Simulation summary

When HfZrN2 (space group P-3m1) (P-3m1 order with 25% unlike pairs) is calculated with revPBE, the density of states N(E) averaged over approximately E<sub>F</sub> ± 0.4 eV is 0.270 states/eV per atom and the energy difference ΔE with respect to the P3m1 ordered configuration is 0.587 meV/atom.
When HfTi<sub>2</sub>NbSi<sub>8</sub> (space group Amm2, No. 38) (+1.5% biaxial strain in the (001) plane) is calculated with DFT-LDA, the density of states N(E) averaged over approximately E<sub>F</sub> ± 0.4 eV is 0.351 states/eV per atom.
We ran LAK on TaCrN<sub>2</sub> (space group P-6, No. 174) and found that its density of states N(E) averaged over approximately E<sub>F</sub> ± 0.4 eV is 0.366 states/eV per atom, its spin polarization ratio near the Fermi energy is 29.76 % and its largest single-site spin moment (m<sub>max</sub>) is 2.078 μB.
When ReMo3S6Se2 (space group P3m1, #156) (applied [1-100]–[11-20] shear of +3%) is calculated with DFT-LDA, the density of states N(E) averaged over approximately E<sub>F</sub> ± 0.4 eV is 0.243 states/eV per atom.
We ran DFT (PBEsol) on RhCo4Al7 (space group Pmmm) and found that its density of states N(E) averaged over approximately E<sub>F</sub> ± 0.4 eV is 0.646 states/eV per atom.
We ran DFT (PBE) on CuGe<sub>2</sub> (space group Fmmm, No. 69) and found that its density of states N(E) averaged over approximately E<sub>F</sub> ± 0.4 eV is 0.350 states/eV per atom.
When ordered Co<sub>2</sub>Si<sub>0.25</sub>Ge<sub>0.75</sub> (space group Imm2, No. 44) (at 4 GPa) is calculated with DFT-LDA, the density of states N(E) averaged over approximately E<sub>F</sub> ± 0.4 eV is 1.133 states/eV per atom.
We ran r2SCAN+D3(BJ)+SOC on delta-molybdenum mononitride (space group P6<sub>3</sub>mc, No. 186) (+2.25% biaxial strain in the (0001) plane) and found that its density of states N(E) averaged over approximately E<sub>F</sub> ± 0.4 eV is 0.356 states/eV per atom.
When WVO4 (space group Pmma) (no spin) is calculated with RPBE, the density of states N(E) averaged over approximately E<sub>F</sub> ± 0.4 eV is 0.583 states/eV per atom.
When Ru3IrCo3 (space group P3m1) (-1% uniaxial strain along [0001]) is calculated with DFT (PBE), the density of states N(E) averaged over approximately E<sub>F</sub> ± 0.4 eV is 1.116 states/eV per atom, the spin polarization ratio near the Fermi energy is -13.55 %, the largest single-site spin moment (m<sub>max</sub>) is 1.718 μB, the E<sub>strained</sub> − E<sub>unstrained</sub> is 1.690 meV/atom and the σ<sub>uniaxial</sub> (tensile > 0) is -3.929 GPa.
We ran DFT (PBE) on TaAsO (space group P21/c) and found that its density of states N(E) averaged over approximately E<sub>F</sub> ± 0.4 eV is 0.401 states/eV per atom.
We ran DFT (PBEsol) on NiAgIn<sub>2</sub> (space group P2/m, No. 10) and found that its density of states N(E) averaged over approximately E<sub>F</sub> ± 0.4 eV is 0.385 states/eV per atom.
We ran DFT (PBE) on Ba<sub>2</sub>Sr<sub>2</sub>Sn<sub>3</sub>Si<sub>5</sub> (space group Cm, No. 8) and found that its density of states N(E) averaged over approximately E<sub>F</sub> ± 0.4 eV is 0.209 states/eV per atom.
We ran PBEsol+D3 on InB2N3 (space group P-6m2) (on the lattice of GaB2N3) and found that its density of states N(E) averaged over approximately E<sub>F</sub> ± 0.4 eV is 0.325 states/eV per atom.
When Fe<sub>3</sub>CoNi<sub>8</sub> (space group Pmmm, No. 47) (-2.25% biaxial strain in the (100) plane) is calculated with DFT-LDA, the density of states N(E) averaged over approximately E<sub>F</sub> ± 0.4 eV is 0.882 states/eV per atom, the spin polarization ratio near the Fermi energy is -49.62 % and the largest single-site spin moment (m<sub>max</sub>) is 2.775 μB.
When WMo<sub>2</sub>N<sub>3</sub> (space group P6<sub>3</sub>/mmc, No. 194) (-0.8% biaxial strain in the (0001) plane) is calculated with r2SCAN meta-GGA, the density of states N(E) averaged over approximately E<sub>F</sub> ± 0.4 eV is 0.441 states/eV per atom.